Computed values

formula	system	method	remark	result
clean (0001) facet of Ru	reaction Hf(MeCp)2Me2 → Hf(MeCp)Me2* + MeCp* (Hf(MeCp)2Me2 = dimethylbis(methylcyclopentadienyl)hafnium) at a full inhibitor layer of aniline (bound by aniline → C6H6N* + ½ H2; 1.9 per nm²), less one molecule per cell,, cell footprint 1.57 nm², gas pressure set to 10 Pa	transition-state theory on optB88-vdW//r2SCAN+rVV10	not checked against measurements; from a constrained structure, not a true saddle; other bonds change too; the product can fall back, so it assumes a further step that takes 1 s; with estimated vibrations	log10 of the net rate per site in s⁻¹, ignoring competing reactions (150 °C) 2.6; log10 of the net rate per site in s⁻¹, ignoring competing reactions (250 °C) 2.1; log10 of the net rate per site in s⁻¹, ignoring competing reactions (350 °C) -0.2
amorphous Si2N2O with 1.7 NH2, 3.4 OH and 3.4 NH per nm²	reaction Ru(dmbd)(CO)3 → Ru(dmbd)(CO)2* + CO (Ru(dmbd)(CO)3 = tricarbonyl(2,3-dimethylbutadiene)ruthenium), 1.18 nm² cell, gas at 10 Pa	transition-state theory on r2SCAN+rVV10	this method missed its lab check on sticking probabilities; its edge-sharing tetrahedra may be unusually reactive; one patch of a glass that a learned potential made; the slab has a lower form	log10 of the net rate per site in s⁻¹, ignoring competing reactions (150 °C) -12.4; log10 of the net rate per site in s⁻¹, ignoring competing reactions (250 °C) -10.3; log10 of the net rate per site in s⁻¹, ignoring competing reactions (350 °C) -8.9; log10 of the net rate per site in s⁻¹, ignoring competing reactions (450 °C) -7.9
amorphous Si$_{3}$N$_{4}$, surface groups: 4.3 NH$_{2}$/nm² + 4.3 NH/nm²	reaction C4H7O2* + H2O → nPrCOOH + OH* at a full inhibitor layer of butanoic acid (bound by nPrCOOH + NH2* → C4H7O2* + NH3; 4.3 per nm²), cell footprint 1.16 nm², gas pressure set to 10 Pa	transition-state theory on ωB97M-V//r2SCAN+rVV10	r2SCAN+rVV10 missed its lab check on layers' densities and losses; a higher saddle may lie on the way; a lower path may exist; an unconfirmed saddle; its edge-sharing tetrahedra may be unusually reactive; one patch of a glass that a learned potential made; the loss may only thin the layer; the slab has a lower form; with estimated vibrations	log10 of the net rate per site in s⁻¹, ignoring competing reactions (150 °C) -2.8; log10 of the net rate per site in s⁻¹, ignoring competing reactions (250 °C) -1.7; log10 of the net rate per site in s⁻¹, ignoring competing reactions (350 °C) -0.9; log10 of the net rate per site in s⁻¹, ignoring competing reactions (450 °C) -0.2
α-cristobalite SiO2(101) with 4.9 NH2 per nm²	reaction N-H* + MoOCl4 → N-MoCl4(OH)*, 1.63 nm² cell, gas at 10 Pa	transition-state theory on optB88-vdW//r2SCAN+rVV10	r2SCAN+rVV10 missed its lab check on sticking probabilities; includes a surface proton's move; other bonds change too; the product can fall back, so it assumes a further step that takes 1 s; the saddle may be that of another motion; the slab has a lower form; the surface is metastable, as it has a lower form; with estimated vibrations	log10 of the net rate per site in s⁻¹, ignoring competing reactions (150 °C) -15.9; log10 of the net rate per site in s⁻¹, ignoring competing reactions (250 °C) -14.9; log10 of the net rate per site in s⁻¹, ignoring competing reactions (350 °C) -14.8; log10 of the net rate per site in s⁻¹, ignoring competing reactions (450 °C) -14.8
clean (111) facet of Rh	reaction [C6H5N]H* + Hf(NMe2)4 → [C6H5N]Hf(NMe2)3* + HNMe2 (Hf(NMe2)4 = tetrakis(dimethylamido)hafnium) at a full inhibitor layer of aniline (bound by aniline → C6H6N* + ½ H2; 3.0 per nm²), cell footprint 0.99 nm², gas pressure set to 10 Pa	transition-state theory on rev-vdW-DF2//r2SCAN+rVV10	not checked against measurements; its electronic state is in doubt; r2SCAN+rVV10's magnetism here may be an artefact; with estimated vibrations	log10 of the net rate per site in s⁻¹, ignoring competing reactions (150 °C) -3.2; log10 of the net rate per site in s⁻¹, ignoring competing reactions (250 °C) -3.9; log10 of the net rate per site in s⁻¹, ignoring competing reactions (350 °C) -4.3
TiN(100) (clean surface)	reaction Ru(tmm)(CO)3 → Ru(tmm)(CO)2* + CO* (Ru(tmm)(CO)3 = tricarbonyl(trimethylenemethane)ruthenium) at a full inhibitor layer of p-toluidine (bound by toluidine → C7H8N* + ½ H2; 5.6 per nm²), less one molecule per cell,, cell footprint 1.78 nm², gas pressure set to 10 Pa	transition-state theory on r2SCAN+rVV10	not checked against measurements; from a constrained structure, not a true saddle; its electronic state is in doubt; the final products' energy is unknown; with estimated vibrations	log10 of the net rate per site in s⁻¹, ignoring competing reactions (150 °C) -52.2; log10 of the net rate per site in s⁻¹, ignoring competing reactions (250 °C) -42.7; log10 of the net rate per site in s⁻¹, ignoring competing reactions (350 °C) -36.2
Si$_{0.5}$Ge$_{0.5}$(100)-2×1 surface with one hydrogen atom bonded to each end of every dimer	reaction Ge-H* + MoOCl4 → Ge-MoOCl3* + HCl, cell footprint 1.22 nm², gas pressure set to 10 Pa	transition-state theory on rev-vdW-DF2//r2SCAN+rVV10	this method missed its lab check on sticking probabilities; an electron probably moves on adsorption; one random arrangement of the alloy; with estimated vibrations	log10 of the net rate per site in s⁻¹, ignoring competing reactions (150 °C) -0.3; log10 of the net rate per site in s⁻¹, ignoring competing reactions (250 °C) -0.2; log10 of the net rate per site in s⁻¹, ignoring competing reactions (350 °C) -0.1; log10 of the net rate per site in s⁻¹, ignoring competing reactions (450 °C) 0.0
a-HfO$_{2}$ (6.7 OH/nm²)	reaction Hf(NEtMe)4 → HfC12H32N4(H)* (in which the surface's O-H bond parts, with what it took from the surface in brackets; Hf(NEtMe)4 = tetrakis(ethylmethylamido)hafnium) at a full inhibitor layer of aniline (bound by aniline + OH* → C6H6N* + H2O; 4.2 per nm²), cell footprint 1.19 nm², gas pressure set to 10 Pa	transition-state theory on r2SCAN+rVV10	not checked against measurements; a product has no bond to the surface, and might desorb; a surface atom is drawn up, over an unknown barrier; an unconfirmed saddle; crowded by its periodic images; one patch of a glass that a learned potential made; the product can fall back, so it assumes a further step that takes 1 s; with estimated vibrations	log10 of the net rate per site in s⁻¹, ignoring competing reactions (150 °C) -30.8; log10 of the net rate per site in s⁻¹, ignoring competing reactions (250 °C) -28.4; log10 of the net rate per site in s⁻¹, ignoring competing reactions (350 °C) -26.8
clean (110) facet of W	reaction [C6H5N]H* + HfCp(NMe2)3 → [C6H5N]Hf(C5H5)(NMe2)2* + HNMe2 (HfCp(NMe2)3 = (cyclopentadienyl)tris(dimethylamido)hafnium) at a full inhibitor layer of aniline (bound by aniline → C6H6N* + ½ H2; 2.7 per nm²), cell footprint 1.48 nm², gas pressure set to 10 Pa	transition-state theory on r2SCAN+rVV10	not checked against measurements; with estimated vibrations	log10 of the net rate per site in s⁻¹, ignoring competing reactions (150 °C) -14.8; log10 of the net rate per site in s⁻¹, ignoring competing reactions (250 °C) -13.4; log10 of the net rate per site in s⁻¹, ignoring competing reactions (350 °C) -12.3
a-Al$_{2}$O$_{3}$ (7.2 OH/nm²)	reaction [C2H3O2]* + MoF6 → F* + [C2H3O2]MoF5* at a full inhibitor layer of acetic acid (bound by AcOH + OH* → C2H3O2* + H2O; 5.4 per nm²), cell footprint 1.11 nm², gas pressure set to 10 Pa	transition-state theory on rev-vdW-DF2//r2SCAN+rVV10	not checked against measurements; from a constrained structure, not a true saddle; one patch of a glass that a learned potential made; other bonds change too; the constraint may raise the top; the product can fall back, so it assumes a further step that takes 1 s; the reference layer relaxed to a lower form; the slab has a lower form; with estimated vibrations	log10 of the net rate per site in s⁻¹, ignoring competing reactions (250 °C) -28.1; log10 of the net rate per site in s⁻¹, ignoring competing reactions (400 °C) -24.9; log10 of the net rate per site in s⁻¹, ignoring competing reactions (550 °C) -22.9
bare Cu(111)	reaction Si(NCO)4 → Si(NCO)3* + NCO* at a full inhibitor layer of aniline (bound by aniline → C6H6N* + ½ H2; 5.4 per nm²), less one molecule per cell,, 1.48 nm² cell, gas at 10 Pa	transition-state theory on optB88-vdW//r2SCAN+rVV10	not checked against measurements; a higher saddle may lie on the way; a surface atom is drawn up, over an unknown barrier; an unconfirmed saddle; the product can fall back, so it assumes a further step that takes 1 s; with estimated vibrations	log10 of the net rate per site in s⁻¹, ignoring competing reactions (150 °C) -30.8; log10 of the net rate per site in s⁻¹, ignoring competing reactions (250 °C) -27.7; log10 of the net rate per site in s⁻¹, ignoring competing reactions (350 °C) -25.5
native cobalt oxide, modelled as wurtzite CoO(0001) with 5.7 bridging OH/nm²	reaction MoCl5 → MoCl4* + Cl* at a full inhibitor layer of butylphosphonic acid (bound by BuPO3H2 → PC4H10O3* + H*; 2.8 per nm²), less one molecule per cell,, cell footprint 1.40 nm², gas pressure set to 10 Pa	transition-state theory on r2SCAN+rVV10	not checked against measurements; a surface atom is drawn up, over an unknown barrier; from a constrained structure, not a true saddle; in the adsorbed product the ligand only bridges to the surface; its electronic state is in doubt; the product can fall back, so it assumes a further step that takes 1 s; with estimated vibrations	log10 of the net rate per site in s⁻¹, ignoring competing reactions (250 °C) 2.7; log10 of the net rate per site in s⁻¹, ignoring competing reactions (400 °C) 2.2; log10 of the net rate per site in s⁻¹, ignoring competing reactions (550 °C) 1.8
bare C54-TiSi2(001)	reaction Hf(NMe2)4 → C8H23HfN4* + H* (by C-H scission; Hf(NMe2)4 = tetrakis(dimethylamido)hafnium) at a full inhibitor layer of butanal (bound by butanal → C4H7O* + H*; 3.8 per nm²), less one molecule per cell,, 1.57 nm² cell, gas at 10 Pa	transition-state theory on optB88-vdW//r2SCAN+rVV10	not checked against measurements; a product has no bond to the surface, and might desorb; assumes that the H is carried off; the inhibitors move aside, over an unknown barrier; the slab has a lower form; with estimated vibrations	log10 of the net rate per site in s⁻¹, ignoring competing reactions (150 °C) -6.3; log10 of the net rate per site in s⁻¹, ignoring competing reactions (250 °C) -6.0; log10 of the net rate per site in s⁻¹, ignoring competing reactions (350 °C) -6.2
bare CoSi2(111), ending in a Si-Co-Si trilayer	reaction Hf(NMe2)4 → Hf(NMe2)3* + NMe2* (Hf(NMe2)4 = tetrakis(dimethylamido)hafnium) at a full inhibitor layer of butanethiol (bound by BuSH → C4H9S* + H*; 3.6 per nm²), less one molecule per cell,, 1.10 nm² cell, gas at 10 Pa	transition-state theory on optB88-vdW//r2SCAN+rVV10	not checked against measurements; an unconfirmed saddle; the product can fall back, so it assumes a further step that takes 1 s; with estimated vibrations	log10 of the net rate per site in s⁻¹, ignoring competing reactions (150 °C) -26.2; log10 of the net rate per site in s⁻¹, ignoring competing reactions (250 °C) -24.9; log10 of the net rate per site in s⁻¹, ignoring competing reactions (350 °C) -24.3
a-MoO$_{3}$ surface (4.1 OH nm⁻²) representing the native oxide of molybdenum	reaction [C6H6N]* + Ru(EtCp)2 → EtCp* + [C6H6N]Ru(EtCp) (Ru(EtCp)2 = bis(ethylcyclopentadienyl)ruthenium) at a full inhibitor layer of aniline (bound by aniline + OH* → C6H6N* + H2O; 2.7 per nm²), cell footprint 1.46 nm², gas pressure set to 10 Pa	transition-state theory on r2SCAN+rVV10	not checked against measurements; a structure isn't fully relaxed; from a constrained structure, not a true saddle; one patch of a glass that a learned potential made; the product can fall back, so it assumes a further step that takes 1 s; with estimated vibrations	log10 of the net rate per site in s⁻¹, ignoring competing reactions (150 °C) -26.4; log10 of the net rate per site in s⁻¹, ignoring competing reactions (250 °C) -22.6; log10 of the net rate per site in s⁻¹, ignoring competing reactions (350 °C) -18.5
Si(100)(2×1) saturated with one OH/H pair per dimer (all OH on one side of the row)	reaction Si-H* + Ru(dmbd)(CO)3 → Si-Ru(CO)3(dmbd·H)* (Ru(dmbd)(CO)3 = tricarbonyl(2,3-dimethylbutadiene)ruthenium), cell footprint 1.18 nm², gas pressure set to 10 Pa	transition-state theory on rev-vdW-DF2//r2SCAN+rVV10	this method missed its lab check on sticking probabilities; the product can fall back, so it assumes a further step that takes 1 s; the saddle may be that of another motion; with estimated vibrations	log10 of the net rate per site in s⁻¹, ignoring competing reactions (150 °C) -13.3; log10 of the net rate per site in s⁻¹, ignoring competing reactions (250 °C) -13.6; log10 of the net rate per site in s⁻¹, ignoring competing reactions (350 °C) -13.9; log10 of the net rate per site in s⁻¹, ignoring competing reactions (450 °C) -14.1
Cu2O(100) with 5.6 bridging OH per nm² (a model of copper's native oxide), carrying the product of Mo(cht)(CO)3 → Mo(cht)(CO)2* + CO	reaction Mo(cht)(CO)2* + H2 → MoH(CO)2(cht·H)*, cell footprint 1.43 nm², gas pressure set to 10 Pa	transition-state theory on optB88-vdW//r2SCAN+rVV10	not checked against measurements; the product can fall back, so it assumes a further step that takes 1 s; the reference surface relaxed to a lower form; with estimated vibrations	log10 of the net rate per site in s⁻¹, ignoring competing reactions (150 °C) -18.0; log10 of the net rate per site in s⁻¹, ignoring competing reactions (250 °C) -16.5; log10 of the net rate per site in s⁻¹, ignoring competing reactions (350 °C) -15.5; log10 of the net rate per site in s⁻¹, ignoring competing reactions (450 °C) -14.7
hydroxylated m-ZrO$_{2}$(-111) with 4.5 nm⁻² bridging OH, after O-H* + MoO$_{2}$Br$_{2}$ → O-MoO$_{2}$Br* + HBr	reaction MoO2Br* + H2 → MoHOBr(OH)*, cell footprint 1.33 nm², gas pressure set to 10 Pa	transition-state theory on r2SCAN+rVV10	not checked against measurements; the product can fall back, so it assumes a further step that takes 1 s; with estimated vibrations	log10 of the net rate per site in s⁻¹, ignoring competing reactions (150 °C) -17.0; log10 of the net rate per site in s⁻¹, ignoring competing reactions (250 °C) -15.9; log10 of the net rate per site in s⁻¹, ignoring competing reactions (350 °C) -15.2; log10 of the net rate per site in s⁻¹, ignoring competing reactions (450 °C) -14.8
β-Mo$_{2}$N-type W$_{2}$N(001), tetragonal, bare	reaction MoCl5 → MoCl3* + Cl* + Cl* (in which further bonds part too), cell footprint 1.46 nm², gas pressure set to 10 Pa	transition-state theory on rev-vdW-DF2//r2SCAN+rVV10	this method missed its lab check on sticking probabilities; its electronic state is in doubt; other bonds change too; the product can fall back, so it assumes a further step that takes 1 s; the slab has a lower form	log10 of the net rate per site in s⁻¹, ignoring competing reactions (150 °C) 4.0; log10 of the net rate per site in s⁻¹, ignoring competing reactions (250 °C) 3.6; log10 of the net rate per site in s⁻¹, ignoring competing reactions (350 °C) 3.2; log10 of the net rate per site in s⁻¹, ignoring competing reactions (450 °C) 2.9
OH-terminated hexagonal La$_{2}$O$_{3}$(0001) at a coverage of 10.0 OH nm⁻²	reaction Ru(tmm)(CO)3 → Ru(tmm)(CO)2* + CO (Ru(tmm)(CO)3 = tricarbonyl(trimethylenemethane)ruthenium) at a full inhibitor layer of aniline (bound by aniline + OH* → C6H6N* + H2O; 3.3 per nm²), less one molecule per cell,, cell footprint 1.20 nm², gas pressure set to 10 Pa	transition-state theory on optB88-vdW//r2SCAN+rVV10	not checked against measurements; the slab has a lower form; the surface has many forms, and lower ones may exist; with estimated vibrations	log10 of the net rate per site in s⁻¹, ignoring competing reactions (150 °C) -12.6; log10 of the net rate per site in s⁻¹, ignoring competing reactions (250 °C) -10.5; log10 of the net rate per site in s⁻¹, ignoring competing reactions (350 °C) -9.0
pristine cubic TaN(100), distorted	reaction Ru(EtCp)(dmpd) → C14H19Ru* + H* (by C-H scission, on the surface's metal atoms; Ru(EtCp)(dmpd) = (2,4-dimethylpentadienyl)(ethylcyclopentadienyl)ruthenium), cell footprint 1.54 nm², gas pressure set to 10 Pa	transition-state theory on rev-vdW-DF2//r2SCAN+rVV10	this method missed its lab check on sticking probabilities; a higher saddle may lie on the way; a structure isn't fully relaxed; assumes that the H is carried off; crowded by its periodic images; its electronic state is in doubt; other bonds change too; the adsorbed molecule has a nearly broken bond; the ideal slab's distortion is peculiar to this cell	log10 of the net rate per site in s⁻¹, ignoring competing reactions (150 °C) -3.5; log10 of the net rate per site in s⁻¹, ignoring competing reactions (250 °C) -0.1; log10 of the net rate per site in s⁻¹, ignoring competing reactions (350 °C) 2.3; log10 of the net rate per site in s⁻¹, ignoring competing reactions (450 °C) 3.7
clean (0001) facet of Co	reaction CoCp2 → Co(C5H5)* + C5H5* (CoCp2 = bis(cyclopentadienyl)cobalt) at a full inhibitor layer of butanethiol (bound by BuSH → C4H9S* + ½ H2; 6.1 per nm²), less one molecule per cell,, cell footprint 1.47 nm², gas pressure set to 10 Pa	transition-state theory on rev-vdW-DF2//r2SCAN+rVV10	not checked against measurements; a surface atom is drawn up, over an unknown barrier; from a constrained structure, not a true saddle; its electronic state is in doubt; the final products' energy is unknown; the inhibitors move aside, over an unknown barrier; with estimated vibrations	log10 of the net rate per site in s⁻¹, ignoring competing reactions (150 °C) -51.0; log10 of the net rate per site in s⁻¹, ignoring competing reactions (250 °C) -41.5; log10 of the net rate per site in s⁻¹, ignoring competing reactions (350 °C) -35.0
bare NiSi(010), in the setting Pnma, whose b is the shortest axis	reaction Ru(EtCp)2 → C14H17Ru* + H* (by C-H scission; Ru(EtCp)2 = bis(ethylcyclopentadienyl)ruthenium) at a full inhibitor layer of aniline (bound by aniline → C6H6N* + H*; 2.7 per nm²), 1.13 nm² cell, gas at 10 Pa	transition-state theory on optB88-vdW//r2SCAN+rVV10	not checked against measurements; from a constrained structure, not a true saddle; the slab has a lower form; the top may be a constrained point on the way into the layer; with estimated vibrations	log10 of the net rate per site in s⁻¹, ignoring competing reactions (150 °C) -8.5; log10 of the net rate per site in s⁻¹, ignoring competing reactions (250 °C) -7.1; log10 of the net rate per site in s⁻¹, ignoring competing reactions (350 °C) -6.2
W native oxide, modeled as a-WO$_{3}$ with 4.1 OH/nm²	reaction [C2H3O2]* + MoCl5 → Cl* + [C2H3O2]MoCl4 at a full inhibitor layer of acetic acid (bound by AcOH + OH* → C2H3O2* + H2O; 3.4 per nm²), cell footprint 1.46 nm², gas pressure set to 10 Pa	transition-state theory on optB88-vdW//r2SCAN+rVV10	not checked against measurements; from a constrained structure, not a true saddle; one patch of a glass that a learned potential made; with estimated vibrations	log10 of the net rate per site in s⁻¹, ignoring competing reactions (250 °C) -8.5; log10 of the net rate per site in s⁻¹, ignoring competing reactions (400 °C) -6.9; log10 of the net rate per site in s⁻¹, ignoring competing reactions (550 °C) -5.8